DFT results

C2H6Hg (P21/c), at 2 GPa by r2SCAN+rVV10 → me* 1.00 m_0
Sr2Zr3O8 (C2/m) by r2SCAN+D3(BJ)-ATM → me* 1.28 m_0
CO2 (P4_2/mnm) by mBEEF → me* 0.71 m_0
C20H18 (C2), +1.2% biaxial strain in the (001) plane by r2SCAN+rVV10 → me* 3.24 m_0
TlHBr2 (I4/mcm), shear strain of +3% between the [110] and [001] directions by TASK → me* 0.40 m_0
RbBaP (F-43m) by WC → me* 0.25 m_0
BaCaTi2O6 (Amm2), -1.5% biaxial strain parallel to (010) by DFT (PBEsol) → me* 0.62 m_0
C4O2S4 (P2_1/c) by HSE06+D3 → me* 1.78 m_0
C26H18N4Ni (Cmc2_1), under 3 GPa by TM → me* 2.08 m_0
PtSi2O4 (P2_1/c), uniaxially strained by -2% along [100] by rev-vdW-DF2 → me* 0.66 m_0
Na2MgZnF6 (R3) by DFT (r2SCAN) → me* 0.65 m_0
MgAl2Se2Te2 (C2) by DFT (r2SCAN) → me* 0.31 m_0